Simulation summary

When Cs2SbOF5 (I4mm) is calculated with MS-PBEl, the formation energy is -2.39 eV atom⁻¹.